TaRb2F4 in Fmmm / hybrid DFT (HSE06) / theoretical energy gap: 0.00 eV
NaRuF6 in P312 / QSGW / theoretical energy gap: 7.29 eV
Cd2MgSe2Te in Immm, on the lattice of Pb2MgSe2Te / hybrid DFT (HSE06) / theoretical energy gap: 0.00 eV
V2O5 in P-1, at 6 GPa / DFT (LDA) / theoretical energy gap: 0.98 eV [lab value: V2O5 (Pmmn): band gap = 2.17 eV (n-type, bulk oxide)]
Cd2MgS3 in P-3m1, +4.5% biaxial strain in the (0001) plane / r2SCAN+D3(BJ) / theoretical energy gap: 1.31 eV
SiSe2 in I4/mcm / HSE06+D3(BJ) / theoretical energy gap: 2.36 eV [lab value: SiSe2 (phase not stated): band gap = 2.4 eV]
Cs2V2TeSSe4 in P1 / DFT (LDA) / theoretical energy gap: 0.00 eV
Cu2RhPt in Cmmm / DFT (r2SCAN) / theoretical energy gap: 0.00 eV